Computed values

Formula	Symmetry	System	Method	Remark	Result
Hf2InB2	Cmmm	-	PET-MAD-S 1.6 (machine-learned potential)	doubtful: it relaxed to a cell whose proportions differ from the given one's by over 8%	ΔHf -0.68 eV/atom
La5Si2Sb	Fmmm	Ga substituting for Si, 1 in 8	PBEsol	-	ΔE_sub 0.43 eV
Ru2Co3Al5	P4/mmm	-	HSE06	-	N(E) within ~0.2 eV of EF 0.245 states/eV per atom
CoNi4Cu5	C2/m	(100) surface, 12.4 Å film	EAM (force field)	-	surface formation energy 1.86 J m-2
tetragonal AuAgIn	No. 107	Mg at the In position (Mg_In), 20% Mg-doped	HSE06	-	N(E) within ~0.4 eV of EF 0.251 states/eV per atom
D019 MoCo3	P63/mmc	Pb substituting for Co, 1 in 18	r2SCAN	doubtful	lattice parameter a 5.142 angstrom; unit-cell edge length c 4.188 angstrom; mean dopant-site bond length (CN = 12) 2.674 angstrom; volume change per atom 5.260 %
Na2YBiTe4	P2/m	-	HSE06	-	calculated max. energy gap near EF 1.904 eV; calculated HOMO-LUMO energy gap ΔEHL 1.904 eV
Ba4Mg5Y	-	thin (110)-oriented layer, ~12 Å thick, indexed on the ordered crystal's axes, outermost Ba replaced by Sr	PBEsol	-	average nearest-neighbor distance ⟨dNN⟩ 3.389 angstrom; out-of-plane distance between the outermost atoms 8.974 angstrom; nearest-neighbour separation between a substitutional atom and the host film 3.485 angstrom
orthorhombic Mn2Co3Si	No. 65	-	HISS	-	magnetic moment per atom 1.73 μ_B/atom
trigonal potassium pentavanadate (K3V5O14)	No. 157	S at the O position (S_O) (site 1 of 4), substituted fraction x = 1/28	HSE06	-	calculated max. energy gap near EF 2.825 eV; calculated HOMO-LUMO energy gap ΔEHL 2.825 eV
SrCu2Se2	P-3m1	(11-20) surface, 4.1 Å film	WC	-	ionization potential 3.81 eV
(11-20)-oriented trigonal CaAlSiH surface	No. 156	8.2-Å-thick slab	LDA	-	ionization potential 4.41 eV
(110)-oriented tetragonal ZrPdIn2 surface	No. 123	6.8-Å-thick slab	PBEsol	-	surface formation energy 1.28 J m-2
monoclinic CrCo5	No. 8	-	vdW-DF2	doubtful: it includes the strain energy of another functional's geometry	ΔHf 0.14 eV/atom
(101)-oriented tetragonal Mg4AgGa5 surface	No. 123	6.0-Å-thick slab	BEEF-vdW	doubtful: it includes the strain energy of another functional's geometry	surface formation energy 0.67 J m-2
Ti2Ru3Ga	P4/mmm	neutral Ru vacancy (next to 8 Ti), 24-atom cell	r2SCAN	doubtful	N(E) within ~0.4 eV of EF 0.518 states/eV per atom